According to HSE06 + one-dimensional multiphonon theory, magnesium replacing gallium adjacent to a gallium-site vacancy (MgGa–VGa) in monoclinic Ga2O3 (on Ga bonded to 4 O at 1.84 Å on average and Ga bonded to 6 O at 2.00 Å on average, magnetization 2 μB per cell at charge -2 and 1 μB per cell at charge -3, not the lowest-energy form at charge -3) (remark: the pair isn't bound at some charges; its two charges lie on unlike sites; from an extrapolated curve; such values missed their lab check badly, and real capture can be far faster) has a direct multiphonon capture cross-section at 300 K (electron capture at charge -2) of 3.2e-19 cm², a direct multiphonon capture cross-section at 150 K (electron capture at charge -2) of 4.1e-20 cm², a direct multiphonon capture cross-section at 450 K (electron capture at charge -2) of 7.8e-19 cm², a direct multiphonon capture coefficient at 300 K (electron capture at charge -2) of 7.2e-12 cm³/s and an activation energy of the capture cross-section near 300 K (electron capture at charge -2) of 0.06 eV.

According to r2SCAN+rVV10, a metal-ferroelectric-metal stack of (001)-oriented P4mm BaTiO3 and Pt(001) electrodes at zero bias (17 cation planes thick, ending in TiO2, fcc Pt strained to fit the film, abrupt single-domain model, with Sn in place of all the outermost cations at its top interface, polarized toward the top interface, reached by spontaneous reversal from the opposite polarity, at the interface that the polarization points toward) (remark: not checked against measurements) has an areal density of contacts from the film's Sn to the electrode's Pt of 25.4 per nm², a shortest length of contacts from the film's Sn to the electrode's Pt of 2.94 Å and a mean length of contacts from the film's Sn to the electrode's Pt of 2.94 Å.

At the ωB97M-V/SMD//B3LYP-D4 level, the aqueous oxidation of the Si-H bond of an edge Si(OH)-H group on an H-capped ten-atom silicon cage modelling the Si(100) face, by H2O2 with NH3 (multi-step oxidation pathway, 3 extra explicit waters, 1 mol L⁻¹ pre-associated etchant) (remark: this method missed its lab check; the change with temperature is unreliable; probably too high, as this functional overestimates saddles with a long O-O bond) shows a Gibbs energy barrier at 80 °C (largest rise from the reactants or any minimum reached first) of 93.8 kJ/mol and a log10 of the Eyring rate per bond in s⁻¹ (80 °C, 1 mol/L of preassociated etchant) of -1.0.

At the r2SCAN+rVV10 level, polar orthorhombic (space group No. 29) HfO2 with Ca on 3.12% of cation sites, compensating V_O on 1.56% and uncompensated V_O on 3.12% of O sites (zero external stress, single Hf31CaO61 SQS cell, concerted ferroelectric switching via tetragonal geometry) (remark: not checked against measurements) shows an energy of the reversed state relative to the start, with the dopants left in place of 28.0 meV per formula unit and a spontaneous polarization (half the charge switched along c) of 48.8 μC/cm².

At the r²SCAN level, a Zn atom (bonded to 4 O; 3.99 Å from the defect) at an O vacancy (charge 0; the missing O was bonded to 2 Ga and 1 Zn; nearest metals Ga at 1.6 Å, Zn at 1.7 Å, Ga at 2.8 Å, Zn at 3.0 Å and Ga at 3.2 Å) in amorphous GaZnO_x (Ga/Zn = 1/1) (remark: not checked against measurements; a learned potential made the glass; with the core hole its sign may differ) shows an initial-state Zn 1s binding-energy shift (relative to its element's mean in the defect-free film) of 0.31 eV and an initial-state Zn 1s binding-energy shift (relative to the same atom without the defect) of -0.10 eV.

At the HISS level, V_Si near the interface of SiO2 on polar 4H-SiC surfaces (interface model 4) (4H-SiC(000-1)/SiO2, C face, interface 2, 1.3 Å inside the SiC, site coordination 4 C) (remark: one site in one model; a metastable level in HSE06; the defect moves or rebonds away from this site; includes a wider rearrangement of the stack; its rebonding leaves an atom further out short of a bond; the same calculation in HSE06 missed its lab check) shows a transition level above valence band of 4H-SiC (0/-1) of 2.72 eV.

At the ωB97M-V/C-PCM//B3LYP-D4 level, the reaction of HF and H3O⁺ with GeH(GeH3)(OH)-GeH3 in water breaking the Ge-Ge bond (cluster model of Ge) (3 additional explicit water molecules, 1 M preassociated etchant, direct pathway without an adduct, not the lowest pathway found) (remark: this method missed its lab check; the vibrations don't confirm a saddle; ωB97M-V's barriers for Ge and SiGe are far above those from measured etch rates) shows a Gibbs energy barrier at 25 °C (largest rise from the reactants or any minimum reached first) of 166.7 kJ/mol.

According to CCSD(T)//ωB97X-D3(BJ), the gas-phase dissociative ionization e⁻ + NbCl5(NH3) → NbCl5 + NH3⁺ + 2 e⁻ (remark: not checked against measurements) has a thermochemical threshold energy at 0 K of 11.25 eV.